DFT results

Formula  Space group  System  Method  Remark  Result
MoSi2 (molybdenum silicide)  I4/mmm  substitutional Mg on the Mo site at a stacking fault on the (110) plane, with a shift of 1/4[1-11]  DFT-r2SCAN  -  Bader charge of Mg (on the site nearest the fault plane) 1.63 e; distance from Mg to its nearest atom (on the site nearest the fault plane) 2.598 Å; Bader charge of Mg (far from the fault) 1.63 e; distance from Mg to its nearest atom (far from the fault) 2.659 Å; relaxation volume (far from the fault) 5.5 Å³
hexagonal La2O3 with a bare (0001) surface  -  O atom (in CH3O; bonded to C, and to 3 La of the surface; accepting an H bond from O) of reacted MeOH (split into CH3O (on La) and H (on La and O)), coverage 0.83 per nm²  r2SCAN on r2SCAN+rVV10 geometries  other products may be lower  Bader charge of O (ground state) -1.27 e
quartz (SiO2)  P3_221  complex formed by substitutional N on the O site and a Na interstitial, charge +1, C1 symmetry, local vibrational mode: the 2nd highest of 2, an asymmetric Si-N-Si stretch, in a phonon gap  DFT-r2SCAN  its lab check passed, but had no case like this  isotope shift of the harmonic wavenumber (¹⁵N in place of ¹⁴N at the defect's N) -16.8 cm-1; isotope shift of the harmonic wavenumber (¹⁸O in place of ¹⁶O at a nearby O) -25.5 cm-1
substrate-free HfO2 film 6 cation layers thick, cut parallel to the (010) plane of the monoclinic P21/c crystal  -  at +1.5% biaxial strain, bare  LDA on r2SCAN+rVV10 geometries  not checked against measurements  surface energy (mean of both faces, relative to the equally strained crystal) 1.8 J/m2; energy relative to the bulk monoclinic (P21/c) phase without strain 538.5 meV per cation; energy of the equally strained crystal that it was cut from relative to the bulk monoclinic (P21/c) phase without strain 25.3 meV per cation; magnitude of the difference between its faces' vacuum levels 0.00 eV
amorphous form of InGaZnO4  -  O atom (neighbours Ga at 1.97 Å (which has 4 O), Zn at 2.03 Å (5 O), In at 2.09 Å (5 O), In at 2.33 Å (4 O); 2.39 Å from the defect) at an O vacancy (charge 0; the missing O was bonded to 1 In, 2 Ga and 1 Zn; nearest metals In at 1.6 Å, Zn at 2.0 Å, Ga at 2.3 Å, Ga at 2.5 Å and Ga at 2.8 Å), 1 eV broadening, energy scale calibrated to ZnO's measured peak  r2SCAN with half a core hole  such values missed their lab check; a learned potential made the glass  onset of the O K-edge absorption (where the cross-section reaches 0.25 Mb) 531.52 eV; centroid of the O K-edge absorption (over 528 to 548 eV) 538.90 eV; peak energy of the O K-edge absorption (1st of 3 peaks) 534.2 eV; peak energy of the O K-edge absorption (2nd of 3 peaks) 538.1 eV; peak energy of the O K-edge absorption (3rd of 3 peaks) 542.6 eV
phosphorus–scandium neutral-atom pair in isolation  -  lowest electronic state found, spin-unrestricted  scalar-relativistic r2SCAN  spin-contaminated, so the true ground state's may differ  net number of unpaired spins (1.6 Å apart) 0.00
gaseous OsOF3⁻  -  singlet, anion of: trifluorooxoosmium  ωB97X-D3(BJ)  -  largest F-Os-O angle 180 degrees
amorphous In-Ga-Zn oxide (In:Ga:Zn = 2:3:1)  -  In atom (neighbours O at 2.10, 2.13, 2.16, 2.21, 2.23 and 2.36 Å; nearest metal Ga at 3.03 Å; 4.51 Å from the defect) at an O vacancy holding one H (charge 0; as H on metal; the missing O was bonded to 2 Ga and 1 Zn; nearest metals Zn at 2.1 Å, In at 2.1 Å, In at 2.5 Å, Ga at 3.2 Å and Ga at 3.6 Å)  DFT-r2SCAN  a learned potential made the glass; this form is never the stable one in HSE06  net s spin on the atom (in its PAW sphere) 0.003 electrons; net p spin on the atom (in its PAW sphere) 0.001 electrons; net d spin on the atom (in its PAW sphere) 0.000 electrons
gaseous Ir(Me-amd)(cod)  -  name: (1,5-cyclooctadiene)(N,N'-dimethylacetamidinato)iridium  ωB97M-V without VV10//ωB97X-D3(BJ)  -  dipole moment 2.68 D
amorphous SiO_x (x = 1.75) in a supercell of composition Si40O70  -  one Ar atom, at one cell's bottleneck, in a ring of 7 Si and 7 O atoms, centred 1.89 Å from the nearest atom of the undisturbed glass, closest contact Ar to O 2.57 Å  rev-vdW-DF2 on r2SCAN+rVV10 geometries  not checked against measurements; the glass is a bond-switching model  barrier to permeation (highest point of the easiest path through the glass, relative to the free gas) 1.57 eV; barrier to diffusion (highest point of the easiest path through the glass, relative to the lowest site) 1.79 eV
gaseous Te(SiH3)Cl  -  name: chloro(silyl)tellurium  B2GP-PLYP-D3(BJ)//ωB97X-D3(BJ)  not checked against measurements  vertical ionization energy 8.60 eV; adiabatic ionization energy 8.40 eV; vertical electron affinity 0.76 eV; adiabatic electron affinity 1.86 eV; anion vertical detachment energy 2.93 eV
ZrB2 (zirconium boride)  P6/mmm  AlB2-type structure, in shear on (11-22) along [-1-123], other stresses relaxed  DFT-r2SCAN  -  lowest phonon frequency (over a small supercell's wavevectors without the translations, negative if imaginary, at 28% shear strain) 2.39 THz
SrPtGe  P213  r2SCAN structure  r2SCAN with spin–orbit coupling  -  product ρλ of resistivity and mean free path (constant mean free path) 42.6 ×10⁻¹⁶ Ω m²
O⁻ production by DEA to gas-phase SOI2 with SI2 as the neutral fragment  -  -  r2SCAN-D4//ωB97X-D3(BJ)  not checked against measurements  thermochemical threshold energy at 0 K 2.74 eV
gas-phase reaction RuCpH(CO)2 → RuCpH(CO) + CO  -  -  PBE0-D3(BJ)  this method missed its lab check  bond dissociation enthalpy at 298 K 257.6 kJ/mol; reaction entropy at 298 K and 1 bar 164 J/(mol K)
clean W(110)  -  reaction HfCp(NMe2)3 → C11H22HfN3* + H* (by C-H scission; HfCp(NMe2)3 = (cyclopentadienyl)tris(dimethylamido)hafnium) at a full inhibitor layer of aniline (bound by aniline → C6H6N* + ½ H2; 2.0 per nm²), less one molecule per cell,, 1.48 nm² cell, gas at 10 Pa  transition-state theory on r2SCAN+rVV10  not checked against measurements; an unconfirmed saddle; with estimated vibrations  log10 of the net rate per site in s⁻¹, ignoring competing reactions (150 °C) 4.0; log10 of the net rate per site in s⁻¹, ignoring competing reactions (250 °C) 4.1; log10 of the net rate per site in s⁻¹, ignoring competing reactions (350 °C) 4.0
amorphous InGaZn4O7 with an amorphous Al2O3 overlayer  -  Al atom (bonded to 4 O at 1.74 to 1.96 Å; 1.7 Å from the defect's centre; 3.4 Å into the amorphous Al2O3 from the interface) at an O vacancy (charge 0; 5.1 Å into the amorphous Al2O3 from the interface) in a stack  r2SCAN ΔSCF on HSE06 geometries  atoms' shifts narrowly missed their lab check; one small model of the interface; the frozen core made Al's shifts 12% off in test molecules  core-level Al 2p binding-energy shift (relative to the same atom without the defect) -0.60 eV
native copper oxide modeled as Cu2O(100) with 5.6 bridging OH nm⁻²  -  reaction BuSH → SBu* + H* (by S-H scission; BuSH = butanethiol), 1.43 nm² cell  r2SCAN+rVV10  not checked against measurements  reaction energy (from the separated reactants to the adsorbed products, with the surface annealed) -1.74 eV
F⁻-assisted Ge–Si bond oxidation by H2O2 in water for the GeH2(SiH3)-SiH3 cluster model of SiGe  -  3 further explicit waters, etchant at 1 mol/L, its parts already together, multistep oxidation  ωB97M-V/SMD//B3LYP-D4  this method missed its lab check  electronic energy of the reactant complex relative to the separated reactants -21.1 kJ/mol; electronic energy of the first transition state relative to the separated reactants (Si-F forms) -5.0 kJ/mol; electronic energy of the first intermediate relative to the separated reactants (with the bond whole) -8.0 kJ/mol; electronic energy of the second transition state relative to the separated reactants (Ge-Si breaks) 9.5 kJ/mol; electronic energy of the second intermediate relative to the separated reactants (with the bond broken and nothing in its place) 5.2 kJ/mol; electronic energy of the third intermediate relative to the separated reactants (with the bond broken and nothing in its place) -4.7 kJ/mol
a free-standing (001) film of 6 cation layers cut from polar orthorhombic (Pca21) Hf0.5Zr0.5O2  -  polar axis c, Hf and Zr in alternate planes, with 1 HCl taken up on each face per 26 Å² cell, faces named by its polarization as cut  r2SCAN+rVV10  not checked against measurements; the film left that phase as it relaxed, and what it became depends on the search  mean bond length of OH bound to 2 cations (at the polarization's positive face) 2.07 Å; mean Bader charge of OH bound to 2 cations (at the polarization's positive face) -0.65 e
diamond cubic Si  Fd-3m  Ca interstitial, charge +1, spin 1/2, about C3v symmetry, nucleus: Si with 4 Si at 2.35 to 2.36 Å, 8.07 Å from the atom with the most spin, mean of 6 alike  PBEsol on HSE06 geometries  probably depends on the cell's size; the isotropic part lacks core polarization  isotropic ²⁹Si hyperfine coupling a -15.4 MHz; axial ²⁹Si hyperfine coupling b (A∥ = a + 2b) -0.13 MHz
gas-phase reaction LaCl2(OiPr) → LaCl2 + OiPr  -  -  CCSD(T)//PBE0-D3(BJ)  not checked against measurements  bond dissociation enthalpy at 298 K 498.1 kJ/mol
0.25 ML O(hcp)/Ru(0001)-(2×2)  -  Cl atom (bonded to B, and to 2 Ru of the surface) of intact adsorbed BCl3, coverage 0.99 per nm²  PBEsol ΔSCF on r2SCAN+rVV10 geometries  not checked against measurements; at best metastable, as a reacted form is lower  core-level Cl 2p3/2 binding-energy shift (relative to Cl bonded to B in gaseous BCl3, after adding the adsorbate-free surface's work function) -2.43 eV
the gas-phase dissociative ionization e⁻ + W(N2) → W + N2⁺ + 2 e⁻  -  -  r2SCAN-D4//ωB97X-D3(BJ)  not checked against measurements; includes a large, rough spin-orbit shift; a ground state's spin is unsure  thermochemical threshold energy at 0 K 16.10 eV